Calculated properties

* Zn at the Σ11 (332)[1-10] STGB in bcc Mo, one solute per 0.93 nm² of boundary area: GGA-PBEsol (remark: the same calculation in r2SCAN missed its lab check) E_seg,min (from a bulk Mo substitutional site, negative if bound) -0.51 eV
* L10 MgIn, after r2SCAN structural relaxation: HSE ρλ along the a axis at constant λ 7.61 ×10⁻¹⁶ Ω m², c-axis ρ₀λ figure of merit in the constant-mean-free-path approximation 8.65 ×10⁻¹⁶ Ω m², ρ·λ (constant-MFP model, with ρ taken as 3/Tr σ) 7.93 ×10⁻¹⁶ Ω m²
* bare monoclinic WO3(001), ordered monolayer of the phosphonic acid C12H27O3P (R-PO(OH)2 → RPO3H* + H*, R = dodecyl, H* on a surface anion), 3.69 molecules per nm², 2 per cell: optB88-vdW on rev-vdW-DF2 geometries (remark: this kind of calculation missed its lab check; such changes were mostly too negative; protons moved, so the layer isn't quite the equation's product) work function shift relative to the uncoated surface, from the vacuum potential step in the absence of band bending -2.04 eV
* β-Si3N4, Gd-on-Si substitution: r²SCAN (remark: the spin is unsure) number of unpaired non-4f electrons (q = 0) 1, number of unpaired non-4f electrons (q = -1) 0.0
* m-ZrO2, Rh-on-Zr substitution, total magnetic moment 1 μB for q = 0 and 0 μB for q = -1: HSE (remark: the host also self-traps holes; such energies were too low in their lab check) vertical luminescence energy for valence-band hole capture, initial defect charge -1 1.02 eV, vertical hole photoionization energy of the defect in charge state 0 2.66 eV
* gaseous WO2⁺, doublet, cation of: tungsten dioxide: ωB97X-D3(BJ) distance between the central W atom and a coordinating O atom 1.659 Å, θ_O-W-O 103 °
* WOCl adsorbate on W(110): rev-vdW-DF2 shortest W(adsorbate)–W(surface) bond length 2.56 Å, d_min(Cl–W), adsorbate Cl to surface W 2.63 Å, d_min(O–W), adsorbate O to surface W 1.99 Å, adsorbate W–Cl bond length 2.38 Å, adsorbate W–O bond length 1.87 Å
* VSi2 (P6222, #180), random distribution of vanadium vacancies, concentration 10% on the vanadium sublattice, 3.2 per 100 sites overall: r2SCAN on PBEsol geometries density of states at the Fermi level 0.39 states/(eV atom)